- cubic Rh7Al (space group Fm-3m), -2.25% biaxial strain in the (001) plane: LDA density of states within about 0.2 eV of the Fermi level 0.982 states/eV per atom
- Ir2Co8Ni (space group C2/m): PET-OMat-S (machine-learned potential) lowest optical phonon at the zone centre (negative if imaginary) 108.0 cm⁻¹
- monoclinic GaAlN2 (space group Cm), +0.75% biaxial strain in the (100) plane: HSE06@PBE computed smallest direct gap 4.129 eV
- Ti5CuNi2 (space group P42/mmc): HSE06 (remark: doubtful: it includes the strain energy of another functional's geometry) energy relative to the I4/mmm order -3.616 meV/atom
- orthorhombic TaNi2B4 (space group Immm): SevenNet-0 (machine-learned potential) bulk modulus 245 GPa
- trigonal CsKTeF6 (space group P312): GGA-PBEsol onset of strong absorption (10 per μm) 4.300 eV, reflectance at 589 nm 5.590 %, refractive index at 589 nm 1.619, extinction coefficient at 589 nm 0.000, refractive index at 193 nm 1.637, extinction coefficient at 193 nm 0.001
- D019 Ni3In, -2.4% uniaxial strain along [0001], other dimensions held: r²SCAN mean distance to the nearest neighbour 2.506 Å, shortest distance from Ni to its first shell of neighbours 2.471 Å, longest distance from Ni to its first shell of neighbours 2.817 Å
- C7H7ClO4 (space group P-1), at 2 GPa: OFR2 (remark: doubtful) mean electron mass 6.16 electron masses
- rhombohedral Se (space group R-3): HSE06+D3 mean electron mass 0.59 electron masses
- gamma-TeO2 (space group P212121): optB88-vdW mean electron mass 0.74 electron masses
- monoclinic LaIn2BiSe4 (space group P2/m), -1.2% biaxial strain in the (010) plane: r²SCAN onset of strong absorption (10 per μm) 1.486 eV, reflectance at 589 nm 44.26 %, refractive index at 589 nm 4.207, extinction coefficient at 589 nm 1.754, refractive index at 193 nm 0.937, extinction coefficient at 193 nm 1.898
- C3H12GaN (space group R3m): HSE06+D3(BJ) (remark: doubtful) hole mass (harmonic mean over directions) 2.160 m_e